Q: What does r2SCAN on HSE06 geometries give for La on Hf's site next to W on Hf's site in HfZrO4 (Pc) (polar orthorhombic phase, Hf and Zr in alternate (001) planes, charge -2, spin 3/2, about C1 symmetry, nucleus: Zr with 7 O at 2.08 to 2.22 Å, 3.43 Å from the atom with the most spin) (remark: hardly checked against measurements for such a metal; the isotropic part lacks core polarization; in a test radical the isotropic part was over 25% off the all-electron value)?
A: The axial ⁹¹Zr hyperfine coupling b (A∥ = a + 2b) is -0.32 MHz.